Calculations on the BaZrO3(100) [Pm-3m]/Ba3V2O8(0001) [R-3m] heterojunction with r2SCAN+rVV10 with HSE06 band edges yield a hole barrier from the film into the substrate of 1.28 eV and an electron barrier from the substrate into the film of 0.617 eV.

Calculations on the Nd2O2Se(0001) [P-3m1]/Li2CN2(101) [I4/mmm] heterojunction with r2SCAN+rVV10 with HSE06 band edges (remark: 4f levels left out) yield a hole barrier from the film into the substrate of 0.824 eV and an electron barrier from the substrate into the film of -1.11 eV.

With r2SCAN+rVV10 with HSE06 band edges, we obtain for Pca21 HfO2(110) on Pnma GeS(001), fit 2 a hole barrier from the film into the substrate of -2.94 eV and an electron barrier from the substrate into the film of 1.42 eV.

Calculations on the AlSb(110) [F-43m]/SiO2(10-11) [P3_221] heterojunction, lattice match 2 with r2SCAN+rVV10 with HSE06 band edges yield a hole barrier from the film into the substrate of 4.06 eV.

Calculations on the CoF2(100) [P4_2/mnm]/Cs2HgO2(001) [I4/mmm] heterojunction with r2SCAN+rVV10 with HSE06 band edges yield a hole barrier from the film into the substrate of -2.56 eV and an electron barrier from the substrate into the film of -1.00 eV.

Calculations on the YF3(010) [Pnma]/Ba2TiO4(10-1) [P2_1/c] heterojunction with r2SCAN+rVV10 with HSE06 band edges yield a hole barrier from the film into the substrate of -3.19 eV and an electron barrier from the substrate into the film of 1.35 eV.

Calculations on F-43m ZnS(110) on R-3m Bi2GeTe4(0001) with r2SCAN+rVV10 with HSE06 band edges yield a hole barrier from the film into the substrate of -1.34 eV and an electron barrier from the substrate into the film of 1.72 eV.

Calculations on the CaS(100) [Fm-3m]/Ga2Se3(010) [Cc] heterojunction, lattice match 2 with r2SCAN+rVV10 with HSE06 band edges yield a hole barrier from the film into the substrate of -0.665 eV and an electron barrier from the substrate into the film of 0.674 eV.

Calculations on the CsPbBr3(100) [Pm-3m]/TiO2(100) [P4_2/mnm] heterojunction with r2SCAN+rVV10 with HSE06 band edges yield a hole barrier from the film into the substrate of 2.27 eV and an electron barrier from the substrate into the film of -0.0815 eV.

With r2SCAN+rVV10 with HSE06 band edges, we obtain for P63/mmc CaIn2P2(0001) on Fm-3m SrF2(111) a hole barrier from the film into the substrate of 5.29 eV and an electron barrier from the substrate into the film of -2.64 eV.

Calculations on the LaCuOS(102) [P4/nmm]/Gd3BiO3(100) [C2/m] heterojunction with r2SCAN+rVV10 with HSE06 band edges (remark: 4f levels left out) yield a hole barrier from the film into the substrate of -2.66 eV and an electron barrier from the substrate into the film of -0.424 eV.

With r2SCAN+rVV10 with HSE06 band edges, we obtain for I4/m Ga2Te5(100) on R-3m GaGeTe(0001) a hole barrier from the film into the substrate of -1.22 eV and an electron barrier from the substrate into the film of -0.530 eV.

Calculations on R-3m RbDyS2(10-14) on P4mm PbTiO3(210) with r2SCAN+rVV10 with HSE06 band edges (remark: 4f levels left out) yield a hole barrier from the film into the substrate of 0.225 eV and an electron barrier from the substrate into the film of 0.507 eV.

Calculations on the Rb2PtS2(001) [Immm]/CuAlS2(110) [I-42d] heterojunction with r2SCAN+rVV10 with HSE06 band edges yield a hole barrier from the film into the substrate of 1.96 eV and an electron barrier from the substrate into the film of 1.23 eV.

With r2SCAN+rVV10 with HSE06 band edges, we obtain for the AgAlS2(101) [I-42d]/BaF2(110) [Fm-3m] heterojunction a hole barrier from the film into the substrate of 3.40 eV and an electron barrier from the substrate into the film of -2.25 eV.

With r2SCAN+rVV10 with HSE06 band edges, we obtain for Pnma CaSc2O4(001) on Pa-3 MgSe2(100) a hole barrier from the film into the substrate of -1.90 eV and an electron barrier from the substrate into the film of 0.632 eV.